DFT results

| Crystal | Case | Method | Cu-O distance (reacting bond in the first reactant) [Å] | Cu-O Mayer bond order (reacting bond in the first reactant) | Hirshfeld charge on the Cu in the first reactant [e] | H-I distance (reacting bond in the second reactant) [Å] | H-I Mayer bond order (reacting bond in the second reactant) |
|---|---|---|---|---|---|---|---|
| gas-phase protolysis Cu(dmap)2 + HI → Cu(dmap)I + Hdmap | Hdmap: 1-dimethylamino-2-propanol, dmap: 1-dimethylamino-2-propoxide | ωB97X-D3(BJ) | 1.88 | 1.17 | 0.57 | 1.61 | 0.99 |